Calculated properties

| Crystal | Space group | System | Functional | Remark | Result |
|---|---|---|---|---|---|
| hexagonal La2O3 | P-3m1 | H on O's site, on the 1a site with 6 La + 6 O neighbours at a mean 2.94 Å, with the pure elements as reservoirs | rev-vdW-DF2 with HSE06 band edges | a lower state may be missing; not checked against measurements | formation energy with Fermi level in mid gap 3.84 eV; most stable charge with Fermi level in mid gap 1 e |
| wurtzite cadmium selenide | - | Y substituting for Cd, with the pure elements as reservoirs | DFT-HSE06 | a hybrid suits this metal reservoir poorly; not checked against measurements | formation energy with Fermi level in mid gap -2.97 eV; most stable charge with Fermi level in mid gap 1 e; formation energy with Fermi level at valence band top (charge +1) -3.76 eV |
| zinc(II) selenide (ZnSe) | - | Ru interstitial, with the pure elements as reservoirs | DFT-HSE06 | a lower state may be missing; a hybrid suits this metal reservoir poorly; not checked against measurements | formation energy with Fermi level in mid gap 2.83 eV; most stable charge with Fermi level in mid gap 1 e; formation energy with Fermi level at valence band top (charge +2) 0.74 eV; formation energy with Fermi level at valence band top (charge +1) 1.62 eV; formation energy with Fermi level at valence band top (charge 0) 3.21 eV |
| ferroelectric lithium tantalate | R3c | Si substituting for Li, with the pure elements as reservoirs | DFT-HSE06 | not checked against measurements | formation energy with Fermi level in mid gap -1.95 eV; most stable charge with Fermi level in mid gap 3 e; formation energy with Fermi level at valence band top (charge +3) -10.18 eV; formation energy with Fermi level at valence band top (charge +2) -5.17 eV |
| 2H-WS2 | P63/mmc | interstitial Cl, with the pure elements as reservoirs | rev-vdW-DF2 with HSE06 band edges | a lower state may be missing; not converged with the cell's size; not checked against measurements | formation energy with Fermi level in mid gap 2.28 eV; most stable charge with Fermi level in mid gap -1 e |
| zinc-blende Ge0.5Si0.5 | F-43m | Ar interstitial, with the pure elements as reservoirs | rev-vdW-DF2 with HSE06 band edges | a lower state may be missing; not checked against measurements | formation energy with Fermi level in mid gap 5.33 eV; most stable charge with Fermi level in mid gap 0.00 e |
| 2H-MoTe2 | P63/mmc | Hf on Mo's site, with the pure elements as reservoirs | DFT-HSE06 | a hybrid suits this metal reservoir poorly; not checked against measurements | formation energy with Fermi level in mid gap -1.12 eV; most stable charge with Fermi level in mid gap -1 e; formation energy with Fermi level at valence band top (charge 0) -0.84 eV; formation energy with Fermi level at valence band top (charge -1) -0.52 eV; formation energy with Fermi level at valence band top (charge -2) 0.17 eV |
| zinc-blende boron phosphide | F-43m | C substituting for B, with the pure elements as reservoirs | r²SCAN with HSE06 band edges | not checked against measurements | formation energy with Fermi level in mid gap 2.27 eV; most stable charge with Fermi level in mid gap 1 e |
| zinc-blende aluminium phosphide | F-43m | Na interstitial, with the pure elements as reservoirs | rev-vdW-DF2 with HSE06 band edges | a lower state may be missing; not checked against measurements | formation energy with Fermi level in mid gap 1.14 eV; most stable charge with Fermi level in mid gap 1 e |
| 3C-SiC | F-43m | K on C's site, with the pure elements as reservoirs | rev-vdW-DF2 with HSE06 band edges | not converged with the cell's size; an unsure finite-size correction; not checked against measurements | formation energy with Fermi level in mid gap 9.53 eV; most stable charge with Fermi level in mid gap 3 e |
| gallium(III) arsenide (GaAs) | - | Zn interstitial, with the pure elements as reservoirs | r²SCAN with HSE06 band edges | a lower state may be missing; not checked against measurements | formation energy with Fermi level in mid gap 2.37 eV; most stable charge with Fermi level in mid gap 2 e |
| wurtzite cadmium sulphide | P63mc | Ti substituting for Cd, with the pure elements as reservoirs | rev-vdW-DF2 with HSE06 band edges | not checked against measurements | formation energy with Fermi level in mid gap -1.35 eV; most stable charge with Fermi level in mid gap 2 e |
| rutile magnesium fluoride | - | Li substituting for Mg, with the pure elements as reservoirs | rev-vdW-DF2 with HSE06 band edges | not checked against measurements | formation energy with Fermi level in mid gap 2.98 eV; most stable charge with Fermi level in mid gap -1 e |
| rhombohedral molybdenum disulphide | - | Si interstitial, with the pure elements as reservoirs | DFT-HSE06 | a lower state may be missing; not checked against measurements | formation energy with Fermi level in mid gap 3.19 eV; most stable charge with Fermi level in mid gap 2 e; formation energy with Fermi level at valence band top (charge +2) 1.85 eV; formation energy with Fermi level at valence band top (charge 0) 3.91 eV |
| cubic STO | Pm-3m | Cu substituting for Sr, with the pure elements as reservoirs | rev-vdW-DF2 with HSE06 band edges | not checked against measurements | formation energy with Fermi level in mid gap 7.00 eV; most stable charge with Fermi level in mid gap 0.00 e |
| ZnTe | F-43m | Ni on Zn's site, with the pure elements as reservoirs | DFT-HSE06 | a hybrid suits this metal reservoir poorly; not checked against measurements | formation energy with Fermi level in mid gap 0.61 eV; most stable charge with Fermi level in mid gap -1 e; formation energy with Fermi level at valence band top (charge 0) 0.79 eV; formation energy with Fermi level at valence band top (charge -1) 1.78 eV |
| ferroelectric LN | R3c | Mg interstitial, with the pure elements as reservoirs | r²SCAN with HSE06 band edges | a lower state may be missing; the guest may have taken a host atom's site; not checked against measurements | formation energy with Fermi level in mid gap -4.41 eV; most stable charge with Fermi level in mid gap 2 e |
| ScAl7N8 | Cm | Ni on Al's site, an ordered alloy, on the 2a site with 4 N neighbours at a mean 1.91 Å, with the pure elements as reservoirs | DFT-HSE06 | a hybrid suits this metal reservoir poorly; not checked against measurements | formation energy with Fermi level in mid gap 3.83 eV; most stable charge with Fermi level in mid gap -1 e; formation energy with Fermi level at valence band top (charge +3) 3.86 eV; formation energy with Fermi level at valence band top (charge +1) 4.15 eV; formation energy with Fermi level at valence band top (charge 0) 4.47 eV; formation energy with Fermi level at valence band top (charge -1) 6.52 eV |
| anatase titania | - | Cl interstitial, with the pure elements as reservoirs | rev-vdW-DF2 with HSE06 band edges | a lower state may be missing; not checked against measurements | formation energy with Fermi level in mid gap 3.10 eV; most stable charge with Fermi level in mid gap 1 e |
| orthorhombic antimony triselenide | Pnma | Er substituting for Sb, on the 4c site with 6 Se neighbours at a mean 2.95 Å, with the pure elements as reservoirs | DFT-HSE06 | the guest's 4f shell is frozen; not checked against measurements | formation energy with Fermi level in mid gap -4.30 eV; most stable charge with Fermi level in mid gap 0.00 e; formation energy with Fermi level at valence band top (charge +2) -4.93 eV; formation energy with Fermi level at valence band top (charge 0) -4.30 eV; formation energy with Fermi level at valence band top (charge -2) -1.59 eV |
| ordered In0.125Al0.875N | Cm | Mo substituting for Al, an ordered alloy, on the 4b site with 4 N neighbours at a mean 1.90 Å, with the pure elements as reservoirs | DFT-HSE06 | a hybrid suits this metal reservoir poorly; not checked against measurements | formation energy with Fermi level in mid gap 3.97 eV; most stable charge with Fermi level in mid gap 1 e; formation energy with Fermi level at valence band top (charge +3) -0.83 eV; formation energy with Fermi level at valence band top (charge +2) 0.10 eV; formation energy with Fermi level at valence band top (charge +1) 1.69 eV; formation energy with Fermi level at valence band top (charge 0) 5.07 eV |
| CuAu-ordered Ga0.5Al0.5As | - | Li interstitial, an ordered alloy, with the pure elements as reservoirs | DFT-HSE06 | a lower state may be missing; not checked against measurements | formation energy with Fermi level in mid gap -0.40 eV; most stable charge with Fermi level in mid gap 1 e; formation energy with Fermi level at valence band top (charge +1) -1.32 eV |
| magnesia (MgO) | - | Au substituting for Mg, with the pure elements as reservoirs | DFT-HSE06 | not checked against measurements | formation energy with Fermi level in mid gap 8.35 eV; most stable charge with Fermi level in mid gap 0.00 e; formation energy with Fermi level at valence band top (charge +3) 3.88 eV; formation energy with Fermi level at valence band top (charge +2) 4.61 eV; formation energy with Fermi level at valence band top (charge +1) 5.95 eV; formation energy with Fermi level at valence band top (charge 0) 8.35 eV |
| 2H-tungsten diselenide | P63/mmc | Mg interstitial, with the pure elements as reservoirs | r²SCAN+rVV10 with HSE06 band edges | a lower state may be missing; not checked against measurements | formation energy with Fermi level in mid gap 0.81 eV; most stable charge with Fermi level in mid gap 2 e |